Calculated properties

At the PBEsol on HSE06 geometries level, substitutional Y on the Hf site in ferroelectric orthorhombic HfO₂ (charge +1, spin 1, about C1 symmetry, nucleus: Hf with 7 O at 2.02 to 2.18 Å, 2.18 Å from the atom with the most spin) (remark: a lower, rearranged state exists; the defect's images may have set the spin's place; the electron may be partly the host's own) shows a net unpaired spin inside the atomic Voronoi polyhedron of -0.015 electrons.
At the DFT-HSE06 level, substitutional vanadium on the Si site adjacent to substitutional F on the C site in 4H-SiC (space group P6₃mc, No. 186) (4H polytype, charge +3, spin 1/2, on the quasi-cubic site of C and the quasi-cubic site of Si, about C1 symmetry, nucleus: F with 1 Si at 1.82 Å, part of the defect, 2.82 Å from the atom with the most spin) shows a net unpaired spin inside the atomic Voronoi polyhedron of 0.002 electrons.